Formula, Symmetry, Method, Result
CrMgN2, "P6_3/mmc, hexagonal", r²SCAN, electron density of states mass 2.9 m_e; effective density of conduction states at 300 K 1.3e+20 per cm³; distance to the next conduction band of its spin 0.00 eV; hole mass 1.3 m_e; hole density of states mass 1.5 m_e; effective density of valence states at 300 K 4.6e+19 per cm³
Zr4AuC2Sb, P-6m2, r²SCAN, permittivity at 633 nm (ε1) -2.1; permittivity at 633 nm (ε2) 16
C19H12O2S2, "C2/c, monoclinic", r²SCAN+rVV10, electron mass (normal to the bc plane) 2.4 m_e; electron mass (along b) 3.0 m_e; electron mass (along c) 10 m_e
Al3Ag2NiZr2Sc, "Amm2, orthorhombic", r²SCAN, reflectance (450 nm) 49 %; reflectance (550 nm) 50 %; reflectance (633 nm) 53 %; reflectance (650 nm) 54 %
Ir3NiLa4, "Pmm2, orthorhombic", r²SCAN, resistivity times mean free path along worst axis 24.5 ×10⁻¹⁶ Ω m²
Y3La2, "R-3m, rhombohedral", r²SCAN, log moment slope with log volume 1.48; hydrostatic bulk modulus 31.6 GPa
La3RhAu2, C2/m, r²SCAN, formation energy -0.82 eV per atom
C3H8NaO6P, P21/c, r²SCAN+SOC, valence spin splitting 0.00 meV; valence spin splitting coefficient α 0.00 eV Å; conduction spin splitting 0.00 meV; conduction spin splitting coefficient α 0.00 eV Å
SnCu3SeS3, "Cm, monoclinic", r²SCAN, absorption of a small sphere in water (400 to 700 nm) 11 μm²/μm³; absorption of a small sphere in water (700 to 1350 nm) 14 μm²/μm³
C32H32N6O2, "P-1, triclinic", r²SCAN+rVV10, "electrons per atom (filled shells, C 2p) 2.8; band centre from the valence band top (filled shells, C 2p) -5.70 eV; electrons per atom (filled shells, H 1s) 0.7; band centre from the valence band top (filled shells, H 1s) -6.46 eV; electrons per atom (filled shells, O 2p) 4.7; band centre from the valence band top (filled shells, O 2p) -4.95 eV"
ScSrS2F, "P4/mmm, tetragonal", r²SCAN, electron density of states mass 0.60 m_e; effective density of conduction states at 300 K 1.2e+19 per cm³; distance to the next conduction band 0.73 eV; hole mass 0.56 m_e; hole density of states mass 0.70 m_e; effective density of valence states at 300 K 1.5e+19 per cm³
Tl2InSe3, C2/c, r²SCAN+rVV10, "electrons per atom (filled shells, Tl 6s) 1.7; band centre from the Fermi level (filled shells, Tl 6s) -4.76 eV; electrons per atom (filled shells, Tl 6p) 1.2; electrons per atom (filled shells, In 5s) 1.0; band centre from the Fermi level (filled shells, In 5s) -5.88 eV; electrons per atom (filled shells, In 5p) 1.6"
GaCo5Mn4, "P4/mmm, tetragonal", r²SCAN, largest spin moment within a sphere 3.15 μB
RbCm2F8, "C2/m, monoclinic", r²SCAN, formation energy -3.75 eV per atom
EuCu2Ga3, P6/mmm, r²SCAN, plasma frequency 4.36 eV; rms Fermi velocity 5.72 ×10⁵ m/s; resistivity times mean free path 15.6 ×10⁻¹⁶ Ω m²; lowest plasma frequency 4.09 eV; highest plasma frequency 4.48 eV; resistivity times mean free path along best axis 15.0 ×10⁻¹⁶ Ω m²
IrNi2V, "I-4m2, tetragonal", r²SCAN, states at the Fermi level 0.75 per eV per atom
K12O3SI4, "Im-3m, cubic", r²SCAN+rVV10, "electrons per atom (filled shells, I 5p) 5.7; band centre from the valence band top (filled shells, I 5p) -3.52 eV"
C19H16BrNO, P21, r²SCAN+rVV10, electron effective mass 4.80 electron masses
AlMoCo2, "P4/mmm, tetragonal", r²SCAN, reflectance (450 nm) 54 %; reflectance (550 nm) 53 %; reflectance (633 nm) 56 %; reflectance (650 nm) 56 %
Li4PmDy3Se8, R-3m, r²SCAN, electron effective mass 0.49 electron masses
SnTi4Te8, "F-43m, cubic", HSE, theoretical least direct gap 0.21 eV
Ga2Au2La, "I4/mmm, tetragonal", r²SCAN, states at the Fermi level per eV per atom of its element (La 5d) 0.89; states at the Fermi level per eV per atom of its element (La 4f) 0.090; states at the Fermi level per eV per atom of its element (Au 5d) 0.12; states at the Fermi level per eV per atom of its element (Ga 4s) 0.057; states at the Fermi level per eV per atom of its element (Ga 4p) 0.44
C5H6NO7V3, "P2_1, monoclinic", HSE, sizes of the largest moments within atomic spheres (V) 0.67 μB
Ir2BaGe2, "I4/mmm, tetragonal", r²SCAN, colour CIELAB (L*) 71; colour CIELAB (a*) 7; colour CIELAB (b*) 1; colour CIELAB (C*) 7